First-principles data

The band of the O-H stretch of hydrogen-bonded OH bonded to Si (the higher in wavenumber of 2 such; one mode per cell) at the reacting site after the step O-Hf(C5H5)(NMe2)2* → O-HfH(C5H5)(NMe2)* + MeN=CH2 (earlier: HfCp(NMe2)3 binds at O-H and loses NMe2 as HNMe2) on α-cristobalite SiO2(101) with a single-silanol density of 4.9 nm⁻² (cell area 1.6 nm²) was studied in r²SCAN+rVV10 (remark: such values missed their lab check in r2SCAN+rVV10; the product may have lower forms; rough for a hydrogen-bonded group), where its ν_anh (Morse estimate) equals 3305 cm^-1.